crystal	space group	system	method	remark	result
ordered MgS0.25Se0.5Te0.25	C222	-	r²SCAN	-	directional harmonic mean hole mass ⟨1/mh*⟩⁻¹ 1.321 m_0
XA-type CoFe2Si	-	+3% (001) biaxial strain, out-of-plane dimension fixed	LDA	-	orbital moment of the most magnetic element 0.028 μ_B; E_strain 30.10 meV atom⁻¹; average in-plane stress (σxx + σyy)/2 (tensile > 0) 14.69 GPa
CuIO2Sr2	R-3m	-	WC	-	average volume per atom 23.4 A^3/atom
Al6Nb	C2/m	under uniaxial strain of +1.6% in the [001] direction	r²SCAN	-	lattice constant a 9.516 Å; b lattice parameter 2.835 Å; unit-cell parameter c 8.695 Å; density ρ 3.666 g cm⁻³; mean nearest-neighbour (NN) spacing 2.769 Å; smallest first-neighbour distance of niobium 2.821 Å
NiAg3InBi	P3m1	-	PBEsol	-	average volume per atom 18.6 A^3/atom
BiO4Sc	Cmmm	biaxially strained by +0.5% in the (010) plane	MN12-SX	-	calculated band gap 2.07 eV
ordered In0.6Ga0.4Sb0.2As0.8	Cm	-	SCAN+rVV10	-	average volume per atom 26.8 A^3/atom
B2PbSnTi4	P2/m	-	HSE06	-	bulk modulus B0 119 GPa
B2In	P6/mmm	-	WC	-	R at 589 nm 94.56 %; optical constant k at λ = 589 nm 5.449; index of refraction at 193 nm 2.496; optical constant k at λ = 193 nm 2.858
CuLi8	I4/mmm	biaxially strained by +2% in the (100) plane	r²SCAN	-	calculated band gap 0.00 eV
CoGa8La2	P4/mmm	under uniaxial strain of -1% in the [100] direction	PET-OMat-S (machine-learned potential)	-	average volume per atom 20.1 A^3/atom
Bi4In7PSb2	R3m	-	r²SCAN	-	density of states N(E) averaged over approximately EF ± 0.4 eV 0.084 states/eV per atom
K2NiF4-type rubidium tetrafluoromanganate(II)	-	-	PBEsol	doubtful: two programs disagree under PBEsol	Poisson's ratio (Hill) 0.309; transverse acoustic velocity vT in polycrystalline form 2.186 km s⁻¹; ΘD (elastic) 279.5 K
MnO3Pt	R-3	-	r²SCAN	-	average volume per atom 11.4 A^3/atom
Co5CuGa4	P4/mmm	-	PBEsol	-	density of states N(E) averaged over approximately EF ± 0.2 eV 0.724 states/eV per atom; spin polarisation of the electronic states near the Fermi level -36.34 %; largest local spin magnetic moment μ_spin 0.389 μ_B
MnTa2	I4/mmm	-	PBEsol	-	density of states N(E) averaged over approximately EF ± 0.2 eV 0.394 states/eV per atom; Fermi velocity averaged over the Fermi surface 6.196 10⁵ m/s; arithmetic mean of the Voigt and Reuss shear moduli 100.7 GPa; E_Hill 265.2 GPa; elastic constant C11 421.8 GPa; elastic constant C12 137.0 GPa
CaORu2S5	Cm	+2% strain along the [100] axis, no transverse cell relaxation	r²SCAN	-	mean nearest-neighbour (NN) spacing 2.152 Å; smallest first-neighbour distance of calcium 2.242 Å; longest Ca–X distance (X = first-shell neighbor) 2.242 Å
NbS8Ta2Ti	P2/m	-	r²SCAN+rVV10	-	calculated band gap 0.00 eV
Lu2PBi	P4/nmm	-	MACE-MPA-0 (machine-learned potential)	-	formation energy per atom -0.84 eV atom⁻¹
Ni2SiO4	Fd-3m	+3% biaxial strain in the (001) plane	PBEsol+DMFT	-	largest long-lived d-shell local moment in the paramagnetic state 1.884 μ_B; largest equal-time local magnetic moment of any d shell 1.915 μ_B
CeScNi2Bi2	P-4m2	on the lattice of LaCeNi2Bi2	PBEsol	-	spin polarisation of the electronic states near the Fermi level 82.73 %; largest local spin magnetic moment μ_spin 0.756 μ_B
Al5SiS4	I4/m	-	HSE06	-	calculated band gap 0.00 eV
CdHgMg4Te6	P1	-	GW (G₀W₀@r²SCAN)	-	calculated min. direct gap 2.698 eV
Al2Co3Ru	Cm	constrained to the Co3NiAl2 lattice	HSE06	doubtful: the cell isn't fully relaxed	magnetization M 0.83 μ_B/atom